Q: What does r2SCAN give for In2Pd3Sr (P6/mmm, no. 191)?
A: The colour CIELAB (L*) is 83, the colour CIELAB (a*) is -2, the colour CIELAB (b*) is 13 and the colour CIELAB (C*) is 13.

Task: estimate the r2SCAN with spin–orbit coupling result for Mg2O4Si (P-3m1, no. 164).
Answer: valence spin splitting 0.00 meV, valence spin splitting coefficient α 0.00 eV Å, conduction spin splitting 0.00 meV and conduction spin splitting coefficient α 0.00 eV Å

Task: estimate the r2SCAN result for ScNiRhAu (Pmmm).
Answer: interband ε2 (0.5 eV) 25, interband ε2 (0.75 eV) 25, interband ε2 (1 eV) 21, interband ε2 (1.25 eV) 19, interband ε2 (1.5 eV) 25 and interband ε2 (2 eV) 38

Task: estimate the r2SCAN with spin–orbit coupling result for Y2W2O9 (P-1).
Answer: valence spin splitting 0.00 meV, valence spin splitting coefficient α 0.00 eV Å, conduction spin splitting 0.00 meV and conduction spin splitting coefficient α 0.00 eV Å